First-principles data

formula, space group, case, method, remark, highest phonon wavenumber at q = 0 (without LO–TO splitting) [1/cm]
KNi2Se2, "I4/mmm, #139", -, PET-MAD-S 1.6 (machine-learned potential), without LO-TO splitting, 219
RuFe3Pb4, R3, -, PET-OMat-S (machine-learned potential), without LO-TO splitting, 194
SrAgSF, "P4/nmm, #129", "-3.6% uniaxial strain along [001], other dimensions held", PBEsol, without LO-TO splitting, 321
K2HfWF12, Cmmm, -, PET-MAD-S 1.6 (machine-learned potential), without LO-TO splitting, 775